Simulation summary

PBEsol run on ordered Si0.5Sn0.25Ge0.25 (Pmm2, #25), neutral vacancy on the Sn sublattice (site 1 of 2), 24 atoms per supercell finished: mean radial displacement of the defect's first coordination shell (positive outward) = -0.769 Å, greatest distance moved by any host atom = 2.501 Å